Calculated properties

With HSE, we obtain for Pd on Si's site in zinc-blende SiGe (F-43m) (an ordered alloy, in its lowest form at each charge) (remark: a charge isn't stable at this strain; not checked against measurements) a change in formation energy at -2% biaxial strain in the (001) plane in the most favourable orientation (charge +1, Fermi level at the valence band top) of -71 meV. Calculations on interstitial scandium in diamond cubic elemental silicon (in its lowest form at each charge) with HSE (remark: a charge isn't stable at this strain) yield a change in formation energy at -2% biaxial strain in the (001) plane in the most favourable orientation (charge +3, Fermi level at the valence band top) of 565 meV and a change in formation energy at +2% biaxial strain in the (001) plane in the most favourable orientation (charge +3, Fermi level at the valence band top) of 234 meV.